compound & system & functional & remark & adsorption energy of the intact molecule, negative when bound [eV] \\
\hline
β-Si3N4(0001) with 6.0 OH and 6.0 NH per nm² & MoOF4 adsorbed, 1.50 nm² cell & rev-vdW-DF2//r2SCAN+rVV10 & not checked against measurements; includes a surface proton's move; the slab has a lower form & -0.94 \\
amorphous SiO2 surface with an OH density of 4.1 nm⁻² & H2O adsorbed on a full inhibitor layer of (dimethylamino)trimethylsilane (bound by SiMe3(NMe2) + H* → SiC3H9* + C2H7N; 2.8 per nm²), 1.45 nm² cell & r2SCAN+rVV10 & this method missed its lab check on layers' densities and losses; one patch of a glass that a learned potential made; the slab has a lower form & -0.58 \\